Computed values

According to DFT-PBE, CsCl-type IrAl (110) (slab thickness = 10.6 Å) (remark: doubtful: it includes the strain energy of another functional's geometry) has a surface energy of 1.95 J/m².
According to PBE+D3(BJ), S1 Se1 W1 (space group Cm) has a volume of 18.6 Å³ per atom.
According to DFT-PBEsol, the Si_{Ge}⁰ defect (next to 3 Si and 1 Sn) in Ge3 Si2 Sn1 (space group P3m1) (24-atom supercell, elemental reference states) has a defect formation energy of 0.10 eV.
At the DFT-PBEsol level, wurtzite InN (11-20) (slab thickness = 3.6 Å) shows an ionization potential of 5.54 eV.
According to DFT-r2SCAN, ordered Sn0.5Ge0.5 (10-10) (space group P63mc) (H-terminated 11.2 Å slab) has an ionization potential of 4.50 eV.
At the DFT-PBEsol level, B1 In1 P2 (space group P3m1) shows a density of states within about 0.2 eV of the Fermi level of 0.141 states/eV per atom, a shear modulus (Hill average) of 42.89 GPa, a Young's modulus (Hill average) of 110.7 GPa, an elastic constant C11 of 123.2 GPa, an elastic constant C12 of 52.83 GPa and an elastic constant C13 of 54.97 GPa.
According to DFT-PBE, hcp Ni (0001) (slab thickness = 12.3 Å) (remark: doubtful) has a net moment of 0.62 μB per atom.
According to DFT-r2SCAN, Ge1 Si1 W1 (010) (space group Cm) (slab thickness = 6.9 Å) has a density of states within about 0.2 eV of the Fermi level of 0.633 states/eV per atom.
According to DFT-PBEsol, a neutral N interstitial in wurtzite GaN (space group P63mc) (36-atom cell, Ga-rich) has a defect formation energy of 5.82 eV.
At the MACE-MPA-0 (machine-learned potential) level, a 2D sheet of O3 Pb1 S1 shows an energy of formation of -1.36 eV per atom.
At the DFT (LDA) level, a 2D sheet of Bi2 Te3 (space group R-3m) (3 layers thick) shows a hole mass (harmonic mean over directions) of 0.518 m_e.
According to DFT-PBE, As substituting for Ge in Si4GeC3 (space group P-43m) (1 in 4) has a lattice constant a of 4.677 Å, a mean distance from the doped site to its 4 nearest neighbours of 2.256 Å and a change in volume per atom of -0.567 %.